First-principles data

Compound & Space group & Theory & Mean atomic volume [Å3/atom] \\
\hline
tetragonal Ag$_2$HgSiS$_4$ & I$\bar{4}$2m & PBEsol & 21.7 \\